First-principles data

* HfNiGe in P63mc, (11-20) slab, 8.1 Å film: WC (remark: doubtful: it includes the strain energy of another functional's geometry) surface formation energy 2.5 J/m^2
* TiTa2Ru6Al3 in P-3m1, neutral vacancy on the Ru sublattice (next to 4 Al, 1 Ta and 3 Ti), 36-atom cell: r2SCAN mean radial displacement of the defect's first coordination shell (positive outward) -0.013 Å, maximum host-atom displacement 0.057 Å
* Ga2Al4N3As3 in P3m1, neutral vacancy on the Ga sublattice (4-fold site), 36-atom cell: LDA electronic DOS in a window of about ±0.4 eV centered on the Fermi energy 0.131 states/eV per atom
* Li2PbGeSe4 in I-42m, neutral Se on the Pb site, 32-atom cell: HSE06 calculated largest eigenvalue gap in the neighborhood of the Fermi level 1.853 eV, calculated E_LUMO − E_HOMO 1.853 eV